Simulation summary

Q: What does r²SCAN+rVV10+SOC give for a neutral Cu interstitial in TaW3S5Se3 in P3m1 (36-atom cell)?
A: The mean density of states in a window of roughly ±0.4 eV centred on E$_{F}$ is 0.196 states/eV per atom.

Q: What does HSE12s give for the (100) BeHgS$_{2}$ surface in Pna2$_{1}$, #33 (12.8 Å thick)?
A: The computed E$_{g}$ is 2.79 eV.

Q: What does BEEF-vdW give for vanadium substituting for Ge in Ag$_{2}$ZnGeTe$_{4}$ in I$\bar{4}$, #82 (1 out of 4)?
A: The total magnetic moment per cell is 1.001 μ_B and the maximum site-projected spin moment is 1.442 μ_B.

Q: What does r²SCAN give for a neutral In-site vacancy in InSb$_{2}$O$_{4}$Br in P4/mmm, #123 (32-atom supercell)?
A: The mean radial shift ⟨Δr⟩ of the defect's first neighbours (negative if inward) is 0.146 Å and the max. displacement of host atoms is 0.146 Å.